Simulation summary

Crystal  Symmetry  System  Functional  Remark  Energy of substitution [eV]
InGa3Te2S2  P3m1  iodine dopant on a tellurium site (I_Te) (site 2 of 2), 1/8 substitution  PBE+D3(BJ)  doubtful  0.09
NaAgSc2Te2Se2  P4/mmm  zinc dopant on a silver site (Zn_Ag), 1/4 substitution  GGA-PBE  -  -0.47
Ga2AlN3  Cmc21  mercury dopant on an aluminum site (Hg_Al), 1/4 substitution  MACE-MPA-0 (machine-learned potential)  -  6.71
delafossite YCuO2  R-3m  zinc dopant on a copper site (Zn_Cu), 1/7 substitution  GGA-PBEsol  -  0.85
BaPbSSe  R3m  Ca substituting for Ba, 1 in 7  GGA-PBE  -  0.04
CrAlO2Cl2  Pmm2  manganese dopant on a chromium site (Mn_Cr), 1/4 substitution  rev-vdW-DF2  -  0.77
cinnabar-type HgTe  -  iodine dopant on a tellurium site (I_Te), 1/12 substitution  GGA-PBEsol  doubtful: it includes the strain energy of another functional's geometry  -0.64
CdZnSeTe  R3m  gallium dopant on a zinc site (Ga_Zn), 1/7 substitution  r²SCAN  doubtful: it includes the strain energy of another functional's geometry  0.96
GaAl2N3  R3  B substituting for Ga (site 1 of 2), 1 in 8  MACE-MPA-0 (machine-learned potential)  -  0.42
ordered Sn0.2Si0.8C  P3m1  nitrogen dopant on a carbon site (N_C) (site 3 of 5), 1/15 substitution  GGA-PBE  doubtful  0.05
TaNbAsP  Pc  hafnium dopant on a niobium site (Hf_Nb), 1/8 substitution  PET-OMat-S+D3(BJ) (machine-learned potential)  -  -0.45
ZrO2  Pca21  fluorine dopant on an oxygen site (F_O) (3-fold site), 1/16 substitution  GGA-PBEsol  -  1.19